DFT results

Compound	Symmetry	Case	Theory	Remark	Result
excess Ni atom in non-crystalline ZrO₂	-	charge +3, Fermi level at mid-gap, mean over cells' lowest sites	HSE06 on r²SCAN geometries	not checked against measurements; a learned potential made the glass	solution energy with a gas-phase Ni atom as reference -2.78 eV
excess Na atom in non-crystalline Ta₅₀Si₂₀N₃₀	-	relaxed from the largest voids, mean over sites	r2SCAN meta-GGA	not checked against measurements; a learned potential made the glass; an estimate, as the glass settled further at some sites	solution energy referenced to bulk Na 1.19 eV
amorphous Y2Si2O7	-	one He atom, at one cell's lowest site, centred 2.56 Å from the nearest atom of the undisturbed glass, closest contact He to O 2.60 Å	r²SCAN on r²SCAN+rVV10 geometries	not checked against measurements; a learned potential made the glass	incorporation energy relative to the isolated gas species (negative if bound) 0.10 eV
Ni2Si	Pnma	Ir on Ni's site, the lowest of the inequivalent sites	PBEsol on r²SCAN geometries	not checked against measurements	Ir impurity formation energy, referenced to bulk Ir and bulk Ni 0.16 eV
Zr₂Al₂O₇ glass	-	one triplet O2 molecule, at one cell's lowest site, centred 2.56 Å from the nearest atom of the undisturbed glass, closest contact O to Al 2.24 Å	r²SCAN+rVV10	not checked against measurements; a learned potential made the glass; the search can miss sites where the gas takes an electron or reacts	incorporation energy relative to the isolated gas species (negative if bound) 0.74 eV; zero-point energy (ZPE) contribution to the energy of solution 0.06 eV
tantalum nitride (Ta₄N₅)	I4/m	Mn-on-N substitution, the lowest of the inequivalent sites	PBEsol on r²SCAN geometries	not checked against measurements	dissolution energy of Mn with bulk Mn and N₂ as reference states 3.23 eV
TaN (tantalum(III) nitride)	P6̄2m	Pd interstitial	r2SCAN meta-GGA	not checked against measurements; may not be converged with the cell's size; it pushes an atom of N off its site	solution energy of Pd relative to bulk Pd 7.85 eV
RuAl (ruthenium monoaluminide)	Pm3̄m	Nb-on-Al substitution, rich limits set by the pure elements or spontaneous vacancies, ignoring other compounds	RPBE on r²SCAN geometries	not checked against measurements	heat of solution of bulk niobium at the Ru-rich limit -1.42 eV; heat of solution of bulk niobium at the Al-rich limit -0.15 eV
TiSi (titanium monosilicide)	Pnma	Cd-on-Ti substitution, rich limits set by the pure elements or spontaneous vacancies, ignoring other compounds	r2SCAN meta-GGA	not checked against measurements	heat of solution of bulk cadmium at the Ti-rich limit 3.99 eV; heat of solution of bulk cadmium at the Si-rich limit 2.38 eV
excess Mo atom in non-crystalline Zn₂SiO₄	-	charge +4, Fermi level at mid-gap, mean over cells' lowest sites	r2SCAN meta-GGA	not checked against measurements; a learned potential made the glass	solution energy referenced to bulk Mo 0.28 eV
an extra Rh atom in phosphosilicate glass with one P to eight Si	-	charge +1, Fermi level at mid-gap, mean over cells' lowest sites	r²SCAN+rVV10 on r²SCAN geometries	not checked against measurements; the glass is a bond-switching model	solution energy referenced to bulk Rh 3.18 eV; solution energy with a gas-phase Rh atom as reference -2.61 eV
TaC (tantalum(IV) carbide)	Fm3̄m	Rh-on-C substitution, rich limits set by the pure elements or spontaneous vacancies, ignoring other compounds	PBEsol on r²SCAN geometries	not checked against measurements	heat of solution of bulk rhodium at the Ta-rich limit 3.66 eV; heat of solution of bulk rhodium at the C-rich limit 4.09 eV